DFT results

HfGeO4 [I41/a], (101) surface, 4.4 Å film
functional: vdW-DF3-opt1
valence band maximum below the vacuum level: 7.18 eV

PdSnSe4 [#12], freestanding sheet, N = 4 layers
functional: r2SCAN+D3(BJ)
valence band maximum below the vacuum level: 5.58 eV